1. W9ZnC8 (P-6m2), (0001) surface: r²SCAN surface energy per unit area 1.94 J m-2